Simulation summary

At the r²SCAN level, Co3TeF12 (I4/mmm) shows a calculated gap between occupied and unoccupied bands at the sampled k-points (may overestimate the band gap, reported as 0 below 0.1 eV) of 0.00 eV. According to GGA-PBEsol, a two-dimensional structure of NbSnS₄ (+1.5% uniaxial strain in its plane, at right angles to a shortest lattice vector, other dimensions held) has an electronic DOS in a window of about ±0.2 eV centered on the Fermi energy of 0.455 states/eV per atom, an energy difference ΔE with respect to the unstrained lattice of 1.755 meV atom⁻¹ and a uniaxial stress (tension positive) of 1.057 N/m.